Simulation summary

compound & case & functional & remark & initial-state O 1s core-level binding energy shift relative to the O average in the defect-free film [eV] & O 1s BE shift (initial state only, same atom, defective minus pristine) [eV] \\
\hline
amorphous InGaZnO4 of low density (4.75 g/cm³) & O atom (bonded to 1 Ga and 2 Zn; 2.95 Å from the defect) at an O vacancy holding two H (charge 0; as two H on metals; the missing O was bonded to 1 In and 3 Zn; nearest metals Zn at 1.9 Å, In at 2.0 Å, Zn at 2.1 Å, Zn at 2.9 Å and Zn at 3.1 Å) & r²SCAN & not checked against measurements; a learned potential made the glass; with the core hole its sign may differ & -0.60 & 0.05 \\